{"formula": "wurtzite AlN", "sg": "P63mc", "case": "Ga on Al's site next to Li on Al's site, charge -2", "xc": "r²SCAN", "remark": "such values missed their lab check", "N 1s EB(defective) − EB(pristine) in the initial-state picture for an atom 1.2 Å from the defect centre [eV]": -1.81, "N 1s EB(defective) − EB(pristine) in the initial-state picture for an atom 2.1 Å from the defect centre [eV]": -0.82, "N 1s binding-energy shift from the defect-free crystal in the initial-state approximation (average of 2 atoms 2.6 Å from the defect center) [eV]": -2.08, "N 1s binding-energy shift from the defect-free crystal in the initial-state approximation (average of 2 atoms 3.1 Å from the defect center) [eV]": -0.71, "N 1s EB(defective) − EB(pristine) in the initial-state picture for an atom 3.4 Å from the defect centre [eV]": -1.94}